a free-standing (110) film of 6 cation layers cut from tetragonal (P42/nmc) ZrO2, indexed on a 3.6 × 3.6 × 5.2 Å cell, with 2 × (O replaced by NH) on each face per 26 Å² cell
functional: r²SCAN+rVV10
remark: not checked against measurements; it may have no barrier to the lower form; only metastable
surface stress along the cell's 5.08 Å edge (positive if tensile): -0.48 N/m
surface stress perpendicular to the cell's 5.08 Å edge (positive if tensile): 1.67 N/m
magnitude of the shear surface stress along the cell's 5.08 Å edge: 0.04 N/m